Calculated properties

At the OFR2 level, trigonal Sn3Si5C8 (P3m1, #156) (in the unit cell of Ge3Si5C8) shows a DOS within ~0.4 eV of EF of 0.201 states/eV per atom.

According to HSE, Pt2Zn (Fd-3m) has a frequency of the lowest Γ-point optical mode (negative values denote imaginary frequencies) of -83.22 cm^-1.

According to HSE06+D3(BJ), orthorhombic vanadium(V) sulfide (V2S5) (Pmmn, #59) has an average electron effective mass of 1.13 m_0.

According to r²SCAN, orthorhombic SnHgNa2S2Te2 (Fmm2, #42) has a cell volume per atom of 32.4 Å³ per atom.